Computed values

* tolovkite (IrSbS): DFT-PBEsol formation energy per atom -0.54 eV atom⁻¹
* Ti3ZnCN [No. 164], neutral B in an interstitial position, 48-atom cell: DFT-HSE06 density of electronic states g(E) within roughly 0.4 eV on either side of the Fermi level 0.321 states/eV per atom
* In3PAs2 [I-4m2], (100) surface, 6.4 Å film: DFT-PBEsol specific surface energy 0.64 J/m²
* Hf6VCN6 [No. 139]: DFT-HSE06 formation energy per atom -1.56 eV atom⁻¹
* Nb3Mo3AgAl [No. 146], neutral vacancy on the Ag sublattice, 32-atom cell: v2-sregTM density of electronic states g(E) within roughly 0.4 eV on either side of the Fermi level 1.000 states/eV per atom
* NaPbIrH6 [No. 216], (110) facet, 7.8 Å film: DFT-HSE06 geometric slab thickness excluding atomic radii 7.421 Å, shortest interatomic distance 1.642 Å
* ordered Cd0.2Zn0.8O [No. 82], P-for-O substitution (next to 1 Cd and 3 Zn), 1 in 15: DD-RSH-CAM calculated maximum bandgap in the neighbourhood of the Fermi energy 1.717 eV, calculated occupied-unoccupied gap 1.717 eV, total magnetic moment per cell 1 Bohr magnetons, highest spin moment of any atom 0.383 Bohr magnetons
* MgZr3Pt2PdAl2 [No. 38]: BEEF-vdW formation energy per atom -0.81 eV atom⁻¹
* BiGaO3 [No. 148]: DFT-HSE06 (remark: doubtful: it relaxed to a cell whose proportions differ from the given one's by over 8%) calculated direct band gap 4.681 eV
* Zr3Ta2AlC2 [No. 156], neutral vacancy on the Zr sublattice (site 2 of 3), 32-atom cell, from the pure elements: TM (remark: doubtful: it includes the strain energy of another functional's geometry) defect formation energy 5.87 eV
* CdZn6S7 [C2], neutral Zn vacancy (site 3 of 3), 28-atom cell: DFT-PBEsol (remark: doubtful) total magnetic moment per cell 0.245 Bohr magnetons, highest spin moment of any atom 0.053 Bohr magnetons
* Ni6CoCu2In6 [No. 148]: PET-OMat-S (machine-learned potential) cell volume per atom 16.2 Å^3/atom
* Cd2Hg2STe3 [No. 25]: DFT-r2SCAN cell length a 4.544 Å, lattice parameter b 4.547 Å, c-axis length 12.68 Å
* K2AgAuTe2 [No. 187], (11-20) facet, 7.0 Å film: WC E_vac − E_CBM 2.75 eV
* A15 Nb3Ge [Pm-3n], Sc substituting for Ge, 12.5% Sc: DFT-PBEsol density of electronic states g(E) within roughly 0.4 eV on either side of the Fermi level 1.011 states/eV per atom
* Ti4NbAl11 [P4mm], Hf substituting for Nb, 1 in 4: r2SCAN+D3(BJ) substitution energy E_sub 0.25 eV